First-principles data

Within PBEsol, Pd5Ag4 (I4/m) is found to have a DOS within ~0.2 eV of E<sub>F</sub> of 0.620 states/eV per atom.
Po<sub>3</sub>Sb<sub>2</sub> (R-3m) was studied in PET-MAD-S 1.6+D3(BJ) (machine-learned potential), where its bulk modulus B equals 44 GPa.
Al<sub>3</sub>RhRu<sub>2</sub> (P4/mmm) was studied in BEEF-vdW, where its DOS within ~0.2 eV of E<sub>F</sub> equals 0.630 states/eV per atom.
Within HSEsol, Cu5Co6Ga (Cmmm) (remark: doubtful: it relaxed to a cell whose proportions differ from the given one's by over 8%) is found to have a V/N of 12 Å3/atom.
IrPO<sub>2</sub>F<sub>6</sub> (Cmmm) was studied in rev-vdW-DF2, where its ΔH<sub>f</sub> equals -1.4 eV per atom.
CdLiKS<sub>2</sub> (C2/m) was studied in PBEsol, where its v<sub>t</sub> (polycrystal) equals 1.657 km s⁻¹ and its Θ<sub>D</sub> (elastic) equals 192.5 K.
Within PBEsol, Mn3NiAl4 (C2/m) is found to have a ΔH<sub>f</sub> of -0.3 eV per atom.
AlCuSSe (I2<sub>1</sub>2<sub>1</sub>2<sub>1</sub>) ((010) plane strained biaxially by +3%) was studied in HSE06, where its calculated minimum vertical band gap equals 2.544 eV.
Within TASK, LiNbO<sub>2</sub> (lithium niobite) (P6<sub>3</sub>/mmc) (-2.4% uniaxial deformation along [11-20]) is found to have an average electron effective mass of 1.24 m_0.
Cu<sub>2</sub>Ni<sub>7</sub> (P-62m) was studied in HSE06, where its calculated bandgap energy equals 0.0 eV.
Within r2SCAN+D3(BJ), C<sub>4</sub>H<sub>8</sub>N<sub>2</sub>O<sub>2</sub>Se (P-1) (at 3 GPa) is found to have a V/N of 8 Å3/atom.
Within rVV10, ScSb<sub>5</sub>Te<sub>9</sub> (P3m1) is found to have a min. optical phonon freq. at Γ (imag. as negative) of 15.61 cm⁻¹.
Pd<sub>2</sub>Co (Cmcm) (↑↓↑↓ spin order) was studied in WC, where its DOS within ~0.4 eV of E<sub>F</sub> equals 1.720 states/eV per atom, its maximum site-projected spin moment equals 1.875 μB and its ΔE with respect to the parallel-spin start equals 282.0 meV per Co atom.
Within LDA, Hf<sub>2</sub>N<sub>2</sub>Se (P6<sub>3</sub>/mmc) ((0001) plane strained biaxially by -0.8%) is found to have a calculated minimum vertical band gap of 1.794 eV.
Within PBEsol, Hf<sub>4</sub>MgN<sub>5</sub> (Immm) (remark: doubtful: two programs disagree under PBEsol) is found to have a ΔH<sub>f</sub> of -1.8 eV per atom.
KLaF<sub>4</sub> (P4/mmm) was studied in PET-MAD-S 1.6 (machine-learned potential), where its bulk modulus B equals 58 GPa.